Simulation summary

Experiment gives Cs2O (R-3m) a formation enthalpy of -82.7 kcal/mol (298 K). We ran SevenNet-l3i5+D3(BJ) (machine-learned potential) on Cs2O [Pnnm] (remark: doubtful: it relaxed to a cell whose proportions differ from the given one's by over 8%) and found that its heat of formation is -1.0 eV/atom.